Computed values

1. HfSi3C2Ge2 (P3m1): DFT (PBEsol) (remark: doubtful: it includes the strain energy of another functional's geometry) E_f 0.06 eV atom⁻¹
2. KMn2As2O8 (R-3, no. 148): PBE+U E_f -1.90 eV atom⁻¹
3. Tl2LiInCl6 (P-3m1): DFT (PBE) E_f -1.26 eV atom⁻¹
4. MgY4ScRh2 (R-3m, no. 166): optB88-vdW (remark: doubtful: it includes the strain energy of another functional's geometry) E_f -0.33 eV atom⁻¹
5. SbB2N3 (C2/m, no. 12): DFT (r2SCAN) (remark: doubtful: it includes the strain energy of another functional's geometry) E_f -0.42 eV atom⁻¹
6. LiCuH2 (P4/mmm, no. 123): vdW-DF E_f -0.10 eV atom⁻¹
7. wurtzite boron phosphide (P63mc, no. 186): DFT (PBEsol) E_f -0.43 eV atom⁻¹ [measured: BP (cubic, F-43m): formation enthalpy = -27.6 kcal/mol (298 K)]
8. CdP2 (cadmium diphosphide) (P21/c, no. 14): DFT (PBE) E_f -0.14 eV atom⁻¹
9. Sn2BiTaO6 (Fm-3m, no. 225): DFT (PBE) E_f -1.47 eV atom⁻¹
10. Y2GeSiO7 (Cm): DFT (PBEsol) E_f -3.02 eV atom⁻¹
11. MgZn4CdO6 (P3m1): DFT (r2SCAN) (remark: doubtful: it includes the strain energy of another functional's geometry) E_f -1.73 eV atom⁻¹
12. wurtzite silicon carbide: r2SCAN+rVV10 (remark: doubtful: it includes the strain energy of another functional's geometry) E_f -0.36 eV atom⁻¹ [measured: SiC (β, cubic, F-43m): formation enthalpy = -0.338 eV/atom (298 K)]